Computed values

1. tetragonal Tl3SbBr6 (P42/m): r2SCAN+rVV10 conduction-band effective mass parallel to the ab plane 0.71 m_e, electron effective mass along the c axis 0.46 m_e
2. triclinic Ba4Co3NbO12 (barium cobalt niobium oxide) (P1): r2SCAN+U largest on-site spin moment (sphere-integrated) 0.98 μB
3. VPd5As (P4/mmm): r2SCAN shear modulus G 62.4 GPa, Young's modulus (Y) 167 GPa, Poisson's ratio ν 0.33, crystal density 10.1 g cm⁻³, bulk modulus under hydrostatic loading 168 GPa, universal elastic anisotropy index 0.25
4. tetragonal MgPdAu2 intermetallic (P4/mmm): r2SCAN modulus of the palladium nuclear quadrupole coupling e²Qq/h 77.1 MHz, highest Pd NQR frequency 23.1 MHz
5. triclinic C14H20Cl2N4O4 (P-1): r2SCAN+rVV10 average Bader charge of C 0.42 e, average Bader charge of H 0.13 e, average Bader charge of O -1.02 e, average Bader charge of N -0.96 e, average Bader charge of Cl -0.23 e
6. triclinic Cm4Se7S (P1): r2SCAN electron band mass 0.43 m_e
7. triclinic AlTiO3 (aluminum titanium oxide) (P1): r2SCAN+U Al 3p orbital occupancy per atom 0.6, mean energy of the filled aluminum 3p states measured from the valence band edge -6.44 eV, Ti 3d orbital occupancy per atom 2.1, mean energy of the filled titanium 3d states measured from the valence band edge -3.38 eV, O 2p orbital occupancy per atom 5.1, mean energy of the filled oxygen 2p states measured from the valence band edge -5.15 eV
8. triclinic CAs2O5 (P1): r2SCAN+rVV10 in-plane electron mass 2.4 m_e, density of states effective mass for electrons 5.7 m_e, conduction band effective density of states N_c at 300 K 3.4e+20 cm^-3, E_CB2 − E_CB1 0.20 eV, m_h* 2.0 m_e, in-plane hole mass 7.6 m_e